According to r²SCAN, N5Nb2Zr3 (C2/m, monoclinic) has a lattice constant a of 10.68 Å, a lattice constant b of 3.192 Å and a lattice constant c of 7.769 Å.

At the PBEsol level, ordered In0.6Ga0.4P (I-4m2, tetragonal) (remark: doubtful: it relaxed to a cell whose proportions differ from the given one's by over 8%) shows a volume of 23.2 Å³ per atom.

According to PET-OMat-S (machine-learned potential), substitutional titanium on the aluminum site (site 1 of 2) in AlBa2O6Ta (R-3m, rhombohedral) (1 in 4) has a substitution energy of -0.38 eV.

At the r²SCAN level, Cl2IV (Cmcm, orthorhombic) (remark: doubtful: it includes the strain energy of another functional's geometry) shows a formation energy of -1.35 eV per atom.